Simulation summary

Crystal	Symmetry	System	Method	Average hole effective mass (G0W0) [m0]
tetragonal VBO4	I-4, no. 82	-	G₀W₀@r²SCAN, with spin-orbit coupling where it matters, averaged at 300 K, over all directions	3.81
tetragonal hafnium germanate	I4_1/a, no. 88	-	G₀W₀@r²SCAN, with spin-orbit coupling where it matters, averaged at 300 K, over all directions	3.42
lanarkite-type dilead molybdate	-	-	G₀W₀@r²SCAN, with spin-orbit coupling where it matters, averaged at 300 K, over all directions	2.51
BiRhTe	P213	-	G₀W₀@r²SCAN, with spin-orbit coupling where it matters, averaged at 300 K, over all directions	0.414
AgZnInSe3	Cm	-	G₀W₀@r²SCAN, with spin-orbit coupling where it matters, averaged at 300 K, over all directions	0.653
rhombohedral InSbTe3	R3m, no. 160	start: HSE06, carriers: holes	G₀W₀@HSE06, with spin-orbit coupling where it matters, averaged at 300 K, over all directions	0.275
stannite silver zinc tin sulfide	-	-	G₀W₀@r²SCAN, with spin-orbit coupling where it matters, averaged at 300 K, over all directions	0.834
tetragonal ordered BeTe0.5Se0.5	P-4m2, no. 115	-	G₀W₀@r²SCAN, with spin-orbit coupling where it matters, averaged at 300 K, over all directions	0.414
orthorhombic ordered GeSe0.75S0.25	Pmn2_1, no. 31	-	G₀W₀@r²SCAN, with spin-orbit coupling where it matters, averaged at 300 K, over all directions	0.393
monoclinic AgCdInS3	Cm, no. 8	-	G₀W₀@r²SCAN, with spin-orbit coupling where it matters, averaged at 300 K, over all directions	0.838
rhombohedral LaGaO3	R-3c	-	G₀W₀@r²SCAN, with spin-orbit coupling where it matters, averaged at 300 K, over all directions	1.34
aluminum nitride	-	-	G₀W₀@r²SCAN, with spin-orbit coupling where it matters, averaged at 300 K, over all directions	0.961
orthorhombic calcium bismuth tantalate	-	-	G₀W₀@r²SCAN, with spin-orbit coupling where it matters, averaged at 300 K, over all directions	4.73
rhombohedral Lu3AlO6	R-3, no. 148	-	G₀W₀@r²SCAN, with spin-orbit coupling where it matters, averaged at 300 K, over all directions	2.70
rhombohedral perovskite lanthanum aluminate	-	-	G₀W₀@r²SCAN, with spin-orbit coupling where it matters, averaged at 300 K, over all directions	1.67
monoclinic Na2MgSiO4	Pc, no. 7	-	G₀W₀@r²SCAN, with spin-orbit coupling where it matters, averaged at 300 K, over all directions	5.66
cubic Ca3BiI3	Pm-3m, no. 221	-	G₀W₀@r²SCAN, with spin-orbit coupling where it matters, averaged at 300 K, over all directions	0.404
yttrium hafnate pyrochlore	-	-	G₀W₀@r²SCAN, with spin-orbit coupling where it matters, averaged at 300 K, over all directions	1.22
tetragonal Ga2GeSe	I-42d, no. 122	-	G₀W₀@r²SCAN, with spin-orbit coupling where it matters, averaged at 300 K, over all directions	0.581
Zn2Sn3O8	P4332	-	G₀W₀@r²SCAN, with spin-orbit coupling where it matters, averaged at 300 K, over all directions	4.23
calcite lutetium borate	-	-	G₀W₀@r²SCAN, with spin-orbit coupling where it matters, averaged at 300 K, over all directions	1.73
orthorhombic lithium thioindate	-	-	G₀W₀@r²SCAN, with spin-orbit coupling where it matters, averaged at 300 K, over all directions	1.527
SrCaGe	Pnma	-	G₀W₀@r²SCAN, with spin-orbit coupling where it matters, averaged at 300 K, over all directions	0.513
hexagonal BaIn2P2	P6_3/mmc, no. 194	-	G₀W₀@r²SCAN, with spin-orbit coupling where it matters, averaged at 300 K, over all directions	0.174
langasite-type BNGS	-	-	G₀W₀@r²SCAN, with spin-orbit coupling where it matters, averaged at 300 K, over all directions	4.18
orthorhombic calcium hafnate	-	-	G₀W₀@r²SCAN, with spin-orbit coupling where it matters, averaged at 300 K, over all directions	1.65
monoclinic Ag4HgGe2S7	Cc, no. 9	-	G₀W₀@r²SCAN, with spin-orbit coupling where it matters, averaged at 300 K, over all directions	1.398
CNGS (CNGS)	-	-	G₀W₀@r²SCAN, with spin-orbit coupling where it matters, averaged at 300 K, over all directions	2.28
rhombohedral MgTiN2	R-3m, no. 166	-	G₀W₀@r²SCAN, with spin-orbit coupling where it matters, averaged at 300 K, over all directions	0.546
zinc-blende GeSi	F-43m	-	G₀W₀@r²SCAN, with spin-orbit coupling where it matters, averaged at 300 K, over all directions	0.323
KVO3	Pbcm	-	G₀W₀@r²SCAN, with spin-orbit coupling where it matters, averaged at 300 K, over all directions	4.76
rhombohedral Ca3Bi2Te6	R-3m, no. 166	-	G₀W₀@r²SCAN, with spin-orbit coupling where it matters, averaged at 300 K, over all directions	1.596